Calculated properties

r²SCAN+U gives NpFr2I6 in Fm-3m an average partial charge on francium by Bader partitioning of 0.86 e, an average partial charge on neptunium by Bader partitioning of 1.94 e and an average partial charge on iodine by Bader partitioning of -0.61 e. r²SCAN predicts that OsTb3 in Pnma has an average partial charge on terbium by Bader partitioning of 0.93 e and an average partial charge on osmium by Bader partitioning of -2.78 e. r²SCAN predicts that FeTa2Se4 in C2/m has an average partial charge on iron by Bader partitioning of 0.94 e, an average partial charge on tantalum by Bader partitioning of 1.41 e and an average partial charge on selenium by Bader partitioning of -0.94 e. r²SCAN gives CuRh4Sc3 in R-3m an average partial charge on scandium by Bader partitioning of 1.57 e, an average partial charge on rhodium by Bader partitioning of -1.16 e and an average partial charge on copper by Bader partitioning of -0.05 e. r²SCAN gives VGaCa2O6 in P2_1/c an average partial charge on calcium by Bader partitioning of 1.61 e, an average partial charge on gallium by Bader partitioning of 2.02 e, an average partial charge on vanadium by Bader partitioning of 2.38 e and an average partial charge on oxygen by Bader partitioning of -1.27 e. r²SCAN predicts that In4CuRhEu2 in Amm2 has an average partial charge on europium by Bader partitioning of 1.25 e, an average partial charge on rhodium by Bader partitioning of -1.15 e, an average partial charge on copper by Bader partitioning of -0.68 e and an average partial charge on indium by Bader partitioning of -0.17 e. r²SCAN predicts that Al8Mn4Sc in I4/mmm has an average partial charge on scandium by Bader partitioning of 1.52 e, an average partial charge on manganese by Bader partitioning of -1.46 e and an average partial charge on aluminum by Bader partitioning of 0.54 e. r²SCAN gives K6ZnF12 in R-3 an average partial charge on potassium by Bader partitioning of 0.90 e, an average partial charge on zinc by Bader partitioning of 1.71 e and an average partial charge on fluorine by Bader partitioning of -0.59 e. r²SCAN predicts that AlRu5Mo2B2 in P4/mbm has an average partial charge on molybdenum by Bader partitioning of 0.91 e, an average partial charge on ruthenium by Bader partitioning of -0.72 e, an average partial charge on aluminum by Bader partitioning of 2.07 e and an average partial charge on boron by Bader partitioning of -0.15 e. r²SCAN predicts that Bi2Ga2Zr5 in Cmce has an average partial charge on zirconium by Bader partitioning of 1.22 e, an average partial charge on gallium by Bader partitioning of -1.60 e and an average partial charge on bismuth by Bader partitioning of -1.45 e. r²SCAN gives Al3FeSc3Si2 in P-62m an average partial charge on scandium by Bader partitioning of 1.50 e, an average partial charge on iron by Bader partitioning of -3.09 e, an average partial charge on aluminum by Bader partitioning of 1.19 e and an average partial charge on silicon by Bader partitioning of -2.49 e. r²SCAN gives Tm2Fe2Si2C in C2/m an average partial charge on thulium by Bader partitioning of 1.66 e, an average partial charge on iron by Bader partitioning of -0.19 e, an average partial charge on silicon by Bader partitioning of -0.73 e and an average partial charge on carbon by Bader partitioning of -1.49 e. r²SCAN predicts that KTl2Rh3F12 in R-3m has an average partial charge on potassium by Bader partitioning of 0.91 e, an average partial charge on thallium by Bader partitioning of 0.92 e, an average partial charge on rhodium by Bader partitioning of 1.69 e and an average partial charge on fluorine by Bader partitioning of -0.65 e. r²SCAN+rVV10 predicts that SrLaRh in P3m1 has an average partial charge on strontium by Bader partitioning of 1.06 e, an average partial charge on lanthanum by Bader partitioning of 0.77 e and an average partial charge on rhodium by Bader partitioning of -1.84 e. r²SCAN+U predicts that Np3Hg2CsCl12 in C2/m has an average partial charge on cesium by Bader partitioning of 0.87 e, an average partial charge on mercury by Bader partitioning of 0.27 e, an average partial charge on neptunium by Bader partitioning of 2.21 e and an average partial charge on chlorine by Bader partitioning of -0.67 e. r²SCAN+U gives IrCrO4 in P2/c an average partial charge on chromium by Bader partitioning of 1.97 e, an average partial charge on iridium by Bader partitioning of 1.99 e and an average partial charge on oxygen by Bader partitioning of -0.99 e. r²SCAN predicts that AlCuNiHf in P-3m1 has an average partial charge on hafnium by Bader partitioning of 1.63 e, an average partial charge on nickel by Bader partitioning of -1.69 e, an average partial charge on copper by Bader partitioning of -1.44 e and an average partial charge on aluminum by Bader partitioning of 1.50 e. r²SCAN predicts that InGa2SnS6 in C2/c has an average partial charge on indium by Bader partitioning of 1.47 e, an average partial charge on gallium by Bader partitioning of 1.34 e, an average partial charge on tin by Bader partitioning of 1.40 e and an average partial charge on sulfur by Bader partitioning of -0.93 e. r²SCAN predicts that InMg5Sr6 in Cmmm has an average partial charge on strontium by Bader partitioning of 1.17 e, an average partial charge on magnesium by Bader partitioning of -1.02 e and an average partial charge on indium by Bader partitioning of -1.91 e. r²SCAN predicts that La21Fe8Sn7C12 in Fm-3m has an average partial charge on lanthanum by Bader partitioning of 1.45 e, an average partial charge on iron by Bader partitioning of 0.33 e, an average partial charge on tin by Bader partitioning of -1.97 e and an average partial charge on carbon by Bader partitioning of -1.61 e. r²SCAN predicts that IrCoMn6 in Amm2 has an average partial charge on manganese by Bader partitioning of 0.35 e, an average partial charge on cobalt by Bader partitioning of -0.48 e and an average partial charge on iridium by Bader partitioning of -1.64 e. r²SCAN gives PdRhFe6 in Cmmm an average partial charge on iron by Bader partitioning of 0.27 e, an average partial charge on rhodium by Bader partitioning of -0.83 e and an average partial charge on palladium by Bader partitioning of -0.81 e. r²SCAN predicts that SnIn3Ir2Ba2 in Cm has an average partial charge on barium by Bader partitioning of 1.23 e, an average partial charge on iridium by Bader partitioning of -1.44 e, an average partial charge on indium by Bader partitioning of 0.12 e and an average partial charge on tin by Bader partitioning of 0.06 e. r²SCAN predicts that MoW14Zr in Cmmm has an average partial charge on zirconium by Bader partitioning of 1.26 e, an average partial charge on tungsten by Bader partitioning of -0.09 e and an average partial charge on molybdenum by Bader partitioning of 0.06 e. r²SCAN predicts that Ti3Tl2O7 in P2_1/m has an average partial charge on thallium by Bader partitioning of 0.75 e, an average partial charge on titanium by Bader partitioning of 2.31 e and an average partial charge on oxygen by Bader partitioning of -1.21 e. r²SCAN predicts that BaAu2F12 in P-43m has an average partial charge on barium by Bader partitioning of 1.82 e, an average partial charge on gold by Bader partitioning of 2.21 e and an average partial charge on fluorine by Bader partitioning of -0.52 e. r²SCAN+rVV10 gives K2Hg2CdTe4 in C2/m an average partial charge on potassium by Bader partitioning of 0.81 e, an average partial charge on mercury by Bader partitioning of 0.13 e, an average partial charge on cadmium by Bader partitioning of 0.71 e and an average partial charge on tellurium by Bader partitioning of -0.65 e. r²SCAN+rVV10 predicts that C42H24N4 in P-1 has an average partial charge on carbon by Bader partitioning of 0.08 e, an average partial charge on hydrogen by Bader partitioning of 0.07 e and an average partial charge on nitrogen by Bader partitioning of -1.25 e. r²SCAN gives ZrAsH in P-6m2 an average partial charge on zirconium by Bader partitioning of 1.82 e, an average partial charge on arsenic by Bader partitioning of -1.27 e and an average partial charge on hydrogen by Bader partitioning of -0.55 e. r²SCAN+rVV10 gives InAg3Br8 in C2/m an average partial charge on silver by Bader partitioning of 0.62 e, an average partial charge on indium by Bader partitioning of 1.52 e and an average partial charge on bromine by Bader partitioning of -0.42 e. r²SCAN predicts that Ni2La2Ge2C in C2/m has an average partial charge on lanthanum by Bader partitioning of 1.54 e, an average partial charge on nickel by Bader partitioning of -0.24 e, an average partial charge on germanium by Bader partitioning of -0.66 e and an average partial charge on carbon by Bader partitioning of -1.28 e. r²SCAN gives Ga2ZnZr2 in C2/m an average partial charge on zirconium by Bader partitioning of 1.34 e, an average partial charge on zinc by Bader partitioning of -0.60 e and an average partial charge on gallium by Bader partitioning of -1.04 e.